First-principles data

1. ZrTe3 (P2_1/m, #11): r²SCAN+rVV10 exfoliation energy 23.5 meV/Å^2, exfoliation energy E_exf 68 meV per atom, density of states D(EF) of the free-standing layer 0.29 per eV per atom, VB–CB overlap (monolayer) 0.61 eV, monolayer WF 5.09 eV
2. Zn4P6N12S (I-43m, #217), S_i: r²SCAN with HSE06 band edges zero-phonon line energy E_ZPL for capture of a hole by the defect with charge -1 4.07 eV, lattice reorganization energy λ (h⁺ capture, initial q = -1) 1.38 eV, average phonon energy for hole capture in charge state -1 37 meV, lower bound to the Huang-Rhys S factor for hole capture at a centre in charge state -1 36.9, classical barrier for nonradiative hole capture in charge state -1 1.32 eV, emission peak energy for radiative hole capture in charge state -1 2.69 eV
3. PdCl2 (P2_1/c, #14): HSE06 hybrid DFT computed Eg (monolayer) 2.53 eV
4. ZrSi2O6 (C2/c, #15), Al_Zr, at the defect's most favorable μ limit: r²SCAN with HSE06 band edges charge-state +2 formation energy (EF at the VB maximum) 2.63 eV, charge-state +1 formation energy (EF at the VB maximum) 2.16 eV, charge-state 0 formation energy (EF at the VB maximum) 2.14 eV, charge-state -1 formation energy (EF at the VB maximum) 3.67 eV
5. SrMg2PtAu (I4mm, #107), (001) face, Sr termination above Pt: r2SCAN meta-GGA work function Φ 2.5 eV
6. Rb3GePSe7 (P-1, #2), Br_Se, 2i site at (0.47, 0.48, 0.7): HSE06 hybrid DFT transition level ε(0/+) measured from the VBM 1.18 eV, transition level ε(0/+) measured down from the CBM 1.32 eV, transition level ε(−/0) measured from the VBM 1.28 eV, transition level ε(−/0) measured down from the CBM 1.22 eV
7. monoclinic CaGa2O4, neutral V_O, lattice site 4e, (x, y, z) = (0.14, 0.74, 0.07), at the O-rich chemical potential: r2SCAN meta-GGA defect formation enthalpy ΔHf 4.1 eV
8. II-Ni4Nb2O9, (101) face, O (out of 5 O) termination above O, Ni, 4 O (out of 5 O), Nb, Ni, Ni2Nb, 6 O, Ni2Nb, Ni, Nb and 5 O: r²SCAN+U E_surf 1.4 J m-2
9. ferroelectric orthorhombic HfO2, Mo_Hf: DD-RSH-CAM (remark: further charges may be stable) transition level ε(2−/−) measured from the VBM 6.14 eV, transition level ε(2−/−) measured down from the CBM 1.05 eV, transition level ε(4−/2−) measured from the VBM 6.22 eV, transition level ε(4−/2−) measured down from the CBM 0.97 eV
10. chalcopyrite MgSiAs2 (I-42d, #122), C_As, at the defect's most favorable μ limit: r²SCAN with HSE06 band edges (remark: further charges may be stable) defect formation energy at mid-gap 2.19 eV
11. HfGe2F8 (C2/m, #12), (201) face, Ge termination above 2 F and F: r²SCAN+rVV10 E_surf 0.2 J m-2
12. CaFeOSe (Cmc2_1, #36), (130) face, O termination above Fe, from the bulk band edges: HSE06 hybrid DFT IP 5.2 eV
13. α-quartz SiO2, Mg_Si-Cu_i pair: r2SCAN meta-GGA (remark: Mg_Si–Cu_i can rearrange into a lower defect) pairing energy for (Mg_Si-Cu_i)′ formed from Mg_Si′′ + Cu_i^{•} (positive means attraction) 2.91 eV
14. ZnS, Ga migration by the interstitial mechanism, zinc-blende, charge +1: r2SCAN meta-GGA (remark: this method missed its lab check) 3D migration barrier 0.35 eV
15. Ba3W2O9 (R-3c, #167), (01-12) face, O termination above BaO, from the bulk band edges: r2SCAN meta-GGA E_vac − E_CBM 2.4 eV
16. SnTe (Pnma), Nd on Sn's site, in the growth that favours it most: r²SCAN+rVV10 with HSE06 band edges charge-state +1 formation energy (EF at the VB maximum) 0.14 eV, charge-state 0 formation energy (EF at the VB maximum) 0.60 eV